Calculated properties

amorphous multicomponent oxide with In, Ga and Zn cations in a mole ratio of 1:1:2, Zn atom (bonded to 4 O at 1.95 to 2.05 Å) (the lower in coupling of 2 such), melt-quench model no. 1, without defects; HSE06 on r2SCAN geometries (remark: such values missed their lab check; a learned potential made the glass); nuclear quadrupole coupling constant C_Q of ⁶⁷Zn -18.7 MHz
amorphous InGaZnO4 of low density (5.24 g/cm³), Zn atom (bonded to 4 O at 1.95 to 2.08 Å), defect-free, quenched sample 7; r2SCAN with semicore states (remark: such values missed their lab check; a learned potential made the glass); nuclear quadrupole coupling constant C_Q of ⁶⁷Zn 15.6 MHz